First-principles data

formula; symmetry; functional; DOS at EF with SOC [per eV per atom]; atomization energy per atom with SOC [eV per atom]
V2WOs; Fm-3m; r2SCAN; 0.36; 6.47